HSE06-D3(BJ)//r2SCAN+rVV10 gives the reaction [C2H3O2]* + CoCp2 → C5H5* + [C2H3O2]Co(C5H5) (CoCp2 = bis(cyclopentadienyl)cobalt) at a full inhibitor layer of acetic acid (bound by AcOH + OH* → C2H3O2* + H2O; 0.7 per nm²) on methyl-terminated amorphous SiO2 with residual OH (2.8 Si-CH3 and 1.4 OH per nm²), a model of SiOCH (1.45 nm² supercell) (remark: not checked against measurements; a higher saddle may lie on the way; from a constrained structure, not a true saddle; its electronic state is in doubt; one patch of a glass that a learned potential made; the slab may have a lower form) an apparent barrier (transition state vs. separated reactants) of 1.63 eV and an activation barrier from the adsorbed state of 2.26 eV.